Calculated properties

Compound  Symmetry  expt.  Functional  Remark  Result
BAs, doped with 10^18.5 cm⁻³ Be, grown at 900 °C with anion share 0 and 10^−3 bar of hydrogen, annealed at 575 °C  -  -  VASP (PBEsol)  an upper limit  log10 of the compensating charge per cm³ 12
NaS4Ti2  R3m  -  vdW-DF-cx  -  volume 18.3 Å³ per atom
BaF4Mg  Cmc21  density 4.539 g/cm³ (orthorhombic, 293 K, X-ray density)  DFT-r2SCAN  -  density 4.54 g/cm³; energy above competing phases 4 meV/atom; cohesive energy 5.23 eV/atom
InP: InP with 2 N added, and 2 In and 1 P removed, structure 7103bf  -  -  Ours   (PBEsol)  -  energy from the start -1.87 eV